Q: What does HSE give for Ru on Ti's site in tetragonal SrTiO3 (space group I4/mcm) (charge +1, spin 3/2, about C1 symmetry, nucleus: Ti with 6 O at 1.87 to 2.04 Å, 3.93 Å from the atom with the most spin, mean of 3 alike) (remark: hardly checked against measurements for such a metal; some of the distortion may be the host's own)?
A: The ⁴⁷Ti isotropic hyperfine coupling constant is 0.53 MHz and the ⁴⁷Ti anisotropic hyperfine coupling b (A∥ = a + 2b) is -0.02 MHz.

Q: What does HSE give for a W_Ti center in rutile TiO2 (space group P4_2/mnm) (charge 0, spin 1, about Cs symmetry, nucleus: Ti with 6 O at 1.93 to 2.00 Å, 3.56 Å from the atom with the most spin) (remark: hardly checked against measurements for such a metal; much of the isotropic part may be the PAW potential's error; the orbital term is left out, and may be large)?
A: The ⁴⁷Ti isotropic hyperfine coupling constant is -6.22 MHz.